Q: What does HSE06 on r2SCAN geometries give for an O atom (bonded to 1 In and 2 Ga; 2.90 Å from the defect) at an O vacancy holding one H (charge +1; as H on metal; the missing O was bonded to 2 In and 1 Ga; nearest metals Ga at 1.8 Å, In at 2.3 Å, In at 2.4 Å, Ga at 3.3 Å and In at 3.4 Å) in amorphous InGaZnO4 of low density (5.24 g/cm³) (remark: such values missed their lab check; a learned potential made the glass)?
A: The oxygen-17 quadrupolar coupling C_Q is 4.67 MHz.